First-principles data

rev-vdW-DF2 run on bare Mo(110), band of the skeletal bend at CH bonded to two C and three Mo (the 2nd highest in wavenumber of 5 such; 2 modes per cell) at the reacting site after the step Pt(MeCp)Me3 → Pt(MeCp)Me2* + Me*, 1.1 nm² cell (remark: not checked against measurements; other bonds also changed, which the equation doesn't show; the product may have lower forms) finished: per-cell infrared absorption intensity for light polarized normal to the surface = 2.1 km/mol
ωB97M-V/SMD//B3LYP-D4 with no outer waters and a literature proton hydration energy run on dissociation of [Cr(C₂H₇O₇P₂)(H₂O)₅]²⁺ into [Cr(C₂H₆O₇P₂)(H₂O)₄]⁺, H₂O and H⁺ in water, ligand, in any protonation state: 1-hydroxyethane-1,1-diphosphonate (remark: this method missed its lab check; the method's mean absolute error on like measurements is 4.1 log units) finished: dissociation constant (pKa, 25 °C) = -10.2, standard molar Gibbs energy of reaction at 25 °C = -58.1 kJ mol⁻¹
PBEsol on r²SCAN+rVV10 geometries run on a free-standing (-111) film of 6 cation layers cut from monoclinic (P21/c) HfO2, with 2 H2O taken up on each face, doped with 2 La for Hf and 1 O vacancy per 44 Å² cell, dopants in the second cation layer (remark: not checked against measurements; sensitive to the arrangement of H) finished: dopant-induced shift in the vacuum-level step ΔE_vac (dopant side minus far side) = -0.35 eV
optB88-vdW//rev-vdW-DF2 run on the reaction Ti(C6H6)* → Ti* + C6H6* on Si/Ti-terminated C54-TiSi2(131) (axes a < b < c) (remark: the same calculation in rev-vdW-DF2 missed its lab check; a much lower path may exist; only an estimate, as no saddle converged) finished: intrinsic activation energy of the surface step, from the adsorbed reactant = 1.57 eV
r²SCAN+rVV10 run on H-terminated Ge(111) with one H per top-layer Ge atom, etch step (*Ge)3Ge(OCH3) + HF(g) → (*Ge)2GeF(OCH3) + *GeH (HF breaking the Ge-Ge back bond), 1.25 nm^2 surface supercell finished: ZPE correction to Ea (from the adsorbed state) = -0.16 eV, zero-point contribution to the energy of the transition state above the separated reactants = -0.08 eV, zero-point correction to the adsorption energy before reaction = 0.08 eV, ZPVE correction to ΔE_rxn (product relative to separated reactants) = 0.00 eV
DD-r²SCAN run on rutile SnO₂, Fe_Sn, net spin moment: 3 μB for charge +1, 4 μB for charge 0 (remark: such values missed their lab check) finished: structural relaxation energy of the q = +1 state from the atomic positions of the q = 0 state = 0.73 eV, electron–phonon coupling strength (Huang–Rhys factor) in charge state +1, from the geometry of charge state 0 = 13, ħω_eff, charge state q = +1, along the +1/0 configuration coordinate = 45 meV, structural relaxation energy of the q = 0 state from the atomic positions of the q = +1 state = 0.90 eV, electron–phonon coupling strength (Huang–Rhys factor) in charge state 0, from the geometry of charge state +1 = 16, ħω_eff, charge state q = 0, along the +1/0 configuration coordinate = 52 meV
r²SCAN run on amorphous 1:1:2 indium-gallium-zinc oxide, O atom (bonded to 2 In and 2 Zn; 2.62 Å from the defect) at interstitial H (charge -1; as a hydroxyl; nearest metals Zn at 2.2 Å, In at 2.4 Å, Zn at 2.4 Å, Zn at 2.7 Å and Zn at 3.0 Å) (remark: not checked against measurements; a learned potential made the glass; it may ionize in a larger cell; metals trap two of the electrons, and in HSE06 such forms are almost never as stable as charge +1; without the cell's charged background, about 0.2 eV higher per unit of positive charge; with the core hole its sign may differ) finished: O 1s binding energy shift without final-state effects, relative to the O average in the defect-free film = -0.83 eV, defect-induced initial-state shift in the O 1s binding energy of the same atom = -0.18 eV
PBE0-D3(BJ)/SMD//B3LYP-D4 with 12 explicit outer waters run on loss of H⁺ and H₂O from the neutral complex [Sn(C₆H₆O₇)(H₂O)₂] to form [Sn(C₆H₅O₇)(H₂O)]⁻ in water, ligand, in any protonation state: citrate (remark: the same calculation in ωB97M-V/SMD missed its lab check; the method's mean absolute error on like measurements is 2.2 log units) finished: dissociation constant (pKa, 25 °C) = 1.4
HSE06 on r²SCAN+rVV10 geometries run on bilayer of GaSe-type GaInS2 (S-In-Ga-S from the bottom) on GaSe-type GaInS2 (S-Ga-In-S from the bottom) in AbbA BaaB stacking, bottom-up stacking notation, uppercase anions (remark: not checked against measurements) finished: E_VBM relative to the top-surface vacuum level, at k = Γ + 0.21(K − Γ) = -6.419 eV, share of the VBM partial charge density in layer 1 from the bottom = 50 %, share of the VBM partial charge density in layer 2 from the bottom = 50 %, CBM energy at the Γ point referenced to the top-surface vacuum level = -3.930 eV, fraction of the CBM probability density in layer 1 from the bottom = 50 %, fraction of the CBM probability density in layer 2 from the bottom = 50 %
PBEsol on HSE06 geometries run on ordered Hf₀.₅Zr₀.₅O₂ (Pc), Ti_Hf–C_O complex, polar orthorhombic phase, Hf and Zr in alternate (001) planes, charge -1, spin 1/2, on the O site with 2 Hf and 1 Zr at a mean 2.11 Å, about C1 symmetry, nucleus: Zr with 6 O at 2.03 to 2.32 Å and 1 C at 2.27 Å, 2.27 Å from the atom with the most spin (remark: hardly checked against measurements for such a metal; this charge is never the stable one; the isotropic part lacks core polarization) finished: Zr-91 spin-dipolar hyperfine constant A_dip (A∥ = A_iso + 2A_dip) = -1.92 MHz
rev-vdW-DF2 on r²SCAN+rVV10 geometries run on GeSe₂ (amorphous), one triplet O2 molecule, single-cell bottleneck, center-to-nearest-atom distance 2.06 Å in the pristine glass, closest approach 2.94 Å between O and Se (remark: not checked against measurements; a learned potential made the glass; the search can miss sites where the gas takes an electron or reacts) finished: permeation barrier (highest point on the lowest-barrier path through the glass, relative to the free gas) = 0.47 eV, activation energy for diffusion, from the most stable site to the top of the easiest path through the glass = 0.69 eV
r²SCAN+rVV10 run on amorphous Si3N4 with 4.3 NH2 and 4.3 NH per nm², etch step (*N)SiF3 + H2O(g) → *NH + SiF3(OH)(g) (H2O breaking the last Si-N back bond; once the site has reacted with 2 HF), at the Si that starts bonded to F at 1.57, F at 1.58, F at 1.59 and N at 1.68 Å, whose 1.68 Å bond breaks, 1.16 nm² cell (remark: one patch of a glass that a learned potential made; one site of one small amorphous model; the reference surface relaxed to a lower form; the surface is metastable, as it has a lower form) finished: calculated electronic gap of the starting thin slab model, counting surface states = 4.15 eV
LAK on r²SCAN geometries run on non-crystalline Ga-Zn oxide of metal composition Ga:Zn = 2:1, Ga atom (neighbours O at 1.82, 1.84, 1.90 and 1.94 Å; nearest metal Zn at 2.84 Å; 3.3 Å from the defect) at interstitial H (charge +1; as a hydroxyl; nearest metals Ga at 2.3 Å, Ga at 2.6 Å, Ga at 2.7 Å, Ga at 3.1 Å and Ga at 3.3 Å) (remark: such values missed their lab check; a learned potential made the glass; includes a lasting rearrangement of the glass) finished: C_Q (e²qQ/h) of ⁷¹Ga = 24.8 MHz, asymmetry parameter η of the electric field gradient tensor = 0.83
HSE06 on r²SCAN geometries run on non-crystalline In-Zn oxide of metal composition In:Zn = 1:2, O atom (bonded to 4 In; 3.30 Å from the defect) at an O vacancy (charge 0; the missing O was bonded to 1 In and 3 Zn; nearest metals Zn at 1.6 Å, In at 1.6 Å, Zn at 2.2 Å, Zn at 2.8 Å and In at 3.3 Å) (remark: such values missed their lab check; a learned potential made the glass; it may ionize in a larger cell) finished: C_Q(¹⁷O) = -1.61 MHz
binary-encounter-Bethe (BEB) theory on G0W0 levels//ωB97X-D3(BJ) run on gaseous CF2BrCF2Br, name: 1,2-dibromotetrafluoroethane (remark: not checked against measurements) finished: Maxwellian electron-impact ionization rate coefficient at Te = 2 eV = 2e-16 m³/s, Maxwellian electron-impact ionization rate coefficient at Te = 3 eV = 2e-15 m³/s, Maxwellian electron-impact ionization rate coefficient at Te = 5 eV = 1.5e-14 m³/s, Maxwellian electron-impact ionization rate coefficient at Te = 10 eV = 8.8e-14 m³/s
ωB97M-V/SMD//B3LYP-D4 run on intermediate species in Si–O bond rupture via F⁻ attack on Si(OSiH₃)(OH)₂-OSiH₃ (a molecular model of SiO₂) in aqueous medium, 1 further explicit water, etchant at 1 mol/L, associative path; at this point: adduct finished: Wiberg bond order between the central Si and the leaving O = 0.53, IAO charge on the central Si atom = 1.89 e, leaving-oxygen IAO charge = -1.02 e, new-bond Si–F Wiberg index = 0.45
PBEsol ΔSCF on r²SCAN geometries run on diamond cubic Si (Fd-3m), In on Si's site next to interstitial Ni, charge -1, atom: In with 4 Si at 2.53 Å and 1 Ni at 3.07 Å, part of the defect (remark: such values missed their lab check, which had only other elements; one k-point can split like atoms by about 0.3 eV) finished: ΔEB(In 3d) relative to In_Si (q = -1) = 0.06 eV
rev-vdW-DF2 run on Al(CH₃)₃ on the Al-terminated (110) surface of Al₃Ta precovered with 5.7 I/nm², cell cross-section 1.4 nm^2 (remark: the layer rearranges into a higher form than its reference, and a lower one may exist; it may split as it lands) finished: Bader charge on the adsorbate (net) = -0.02 e, adsorption-induced work function change = -0.16 eV, ω_max of the adsorbate (harmonic) = 3072 cm^-1
ωB97M-V//ωB97X-D3(BJ) run on the reactant complex of the gas-phase ligand exchange ReCl5 + AlI3 → ReCl4I + AlClI2, triplet (remark: not checked against measurements; strong spin-orbit coupling is left out) finished: ΔH(298 K) relative to separated reactants = -59.1 kJ mol⁻¹
HSE06 on r²SCAN geometries run on a-InGaZnO₄ (cooling rate 3 K/ps), O atom (bonded to 2 Ga and 1 Zn; 2.50 Å from the defect) at an O vacancy holding one H (charge -1; as H on metal; the missing O was bonded to 3 Ga; nearest metals Ga at 1.7 Å, Ga at 2.0 Å, Ga at 2.2 Å, Ga at 3.0 Å and Zn at 3.3 Å) (remark: such values missed their lab check; a learned potential made the glass; metals trap two of the electrons, and in HSE06 such forms are almost never as stable as charge +1) finished: C_Q(¹⁷O) = 5.23 MHz
r²SCAN+rVV10//rev-vdW-DF2 run on surface-bound Mo(CO)₆ on silicon-terminated Mo₅Si₃(110) (remark: the same calculation in rev-vdW-DF2 missed its lab check) finished: adsorbate binding energy (negative = attractive) = -0.42 eV, formation energy relative to Mo(s), CH₄(g), H₂O(g) and H₂(g) = 12.74 eV
rev-vdW-DF2 run on bare (110) facet of InAs, band of the In-Cl stretch of Cl bonded to In (one mode per cell) at the reacting site after the step MoO2Cl2 → MoO2Cl* + Cl*, supercell cross-section 1.6 nm² (remark: the product may have lower forms) finished: average length of the bonds undergoing the stretching vibration = 2.409 Å
HISS run on interstitial H near the interface of GeO2 on Ge(111), 2.2 Å into the amorphous GeO2 from interface 1, bonded to 1 O at charge +1, bonded to 1 O at charge -1, Fermi level at the VBM of Ge, against H2 molecules (remark: one site in one model; includes a wider rearrangement of the stack; the H stays a proton, with its electrons on the stack's own atoms; not checked against measurements) finished: ΔHf (q = -1) = 1.50 eV
TASK run on interstitial H near the interface of amorphous La2O3 on amorphous SiO2, 3.0 Å into the amorphous La2O3 from interface 2, bonded to 1 La + 1 O at charge +1, bonded to 3 La at charge -1 (remark: one site in one model; a metastable level in HSE06; the H stays a proton, with its electrons on the stack's own atoms; not converged with the cell's size; its depth differs with its charge; the same calculation in HSE06 missed its lab check) finished: 0/-1 trap level above the valence band edge of amorphous La₂O₃ = 0.26 eV